DFT results

## Ca2Al2Se5 in P-3m1
r2SCAN+rVV10 results
frequency of the highest phonon mode: 474 cm-1
maximum ω_LO(Γ): 474 cm-1
mean phonon frequency: 185 cm-1
Debye temperature from the first moment of the phonon density of states: 354 K
width of the widest forbidden frequency range between phonon bands: 76 cm-1
phonon zero-point energy E_ZP: 34.3 meV per atom

## silver antimony sulfide (AgSbS2) in Pnma
r2SCAN+rVV10 results
frequency of the highest phonon mode: 347 cm-1
maximum ω_LO(Γ): 347 cm-1

## paramontroseite vanadium dioxide
r2SCAN+U results
remark: has imaginary modes; may be too low, without LO-TO splitting
frequency of the highest phonon mode: 650 cm-1

## tellurium dioxide (TeO2) in Ima2
r²SCAN results
frequency of the highest phonon mode: 817 cm-1
maximum ω_LO(Γ): 817 cm-1
mean phonon frequency: 319 cm-1
Debye temperature from the first moment of the phonon density of states: 612 K
width of the widest forbidden frequency range between phonon bands: 27 cm-1
phonon zero-point energy E_ZP: 59.3 meV per atom
observed: TeO2 (tetragonal, P41212): Debye temperature 250.5 K (293 K, from elastic constants, Hill average of measured single-crystal constants)

## niobium pentafluoride (NbF5) in Pmc21
r2SCAN+rVV10 results
frequency of the highest phonon mode: 768 cm-1
maximum ω_LO(Γ): 768 cm-1
mean phonon frequency: 305 cm-1
Debye temperature from the first moment of the phonon density of states: 584 K
width of the widest forbidden frequency range between phonon bands: 143 cm-1
phonon zero-point energy E_ZP: 56.7 meV per atom

## Tm2MgSe4 in Fd-3m
r2SCAN+rVV10 results
frequency of the highest phonon mode: 293 cm-1
maximum ω_LO(Γ): 293 cm-1
mean phonon frequency: 144 cm-1
Debye temperature from the first moment of the phonon density of states: 277 K
width of the widest forbidden frequency range between phonon bands: 34 cm-1
phonon zero-point energy E_ZP: 26.8 meV per atom

## monoclinic caesium hydrogen sulfate
r²SCAN results
frequency of the highest phonon mode: 3039 cm-1
maximum ω_LO(Γ): 3039 cm-1
mean phonon frequency: 614 cm-1
Debye temperature from the first moment of the phonon density of states: 1178 K
width of the widest forbidden frequency range between phonon bands: 1577 cm-1
phonon zero-point energy E_ZP: 114.2 meV per atom

## lanthanum diselenide (LaSe2) in P21/c
r2SCAN+rVV10 results
frequency of the highest phonon mode: 206 cm-1
mean phonon frequency: 125 cm-1
Debye temperature from the first moment of the phonon density of states: 240 K
width of the widest forbidden frequency range between phonon bands: 0 cm-1
phonon zero-point energy E_ZP: 23.3 meV per atom
specific heat c_v at 298 K: 0.244 J/(g K)

## Ca2ZrSi4O12 in P21/m
r²SCAN results
frequency of the highest phonon mode: 1199 cm-1
maximum ω_LO(Γ): 1199 cm-1
mean phonon frequency: 470 cm-1
Debye temperature from the first moment of the phonon density of states: 901 K
width of the widest forbidden frequency range between phonon bands: 98 cm-1
phonon zero-point energy E_ZP: 87.3 meV per atom

## Sr2LaMoO6 in P21/c
r2SCAN+U results
frequency of the highest phonon mode: 743 cm-1
mean phonon frequency: 280 cm-1
Debye temperature from the first moment of the phonon density of states: 537 K
width of the widest forbidden frequency range between phonon bands: 108 cm-1
phonon zero-point energy E_ZP: 52.1 meV per atom
specific heat c_v at 298 K: 0.412 J/(g K)

## Rb5LiNiSi2O8 in C2/c
r2SCAN+U results
frequency of the highest phonon mode: 984 cm-1
maximum ω_LO(Γ): 984 cm-1
mean phonon frequency: 344 cm-1
Debye temperature from the first moment of the phonon density of states: 659 K
width of the widest forbidden frequency range between phonon bands: 144 cm-1
phonon zero-point energy E_ZP: 63.9 meV per atom

## Ag2CdSiTe4 in I-42m
r2SCAN+rVV10 results
frequency of the highest phonon mode: 359 cm-1
maximum ω_LO(Γ): 359 cm-1
mean phonon frequency: 125 cm-1
Debye temperature from the first moment of the phonon density of states: 239 K
width of the widest forbidden frequency range between phonon bands: 166 cm-1
phonon zero-point energy E_ZP: 23.2 meV per atom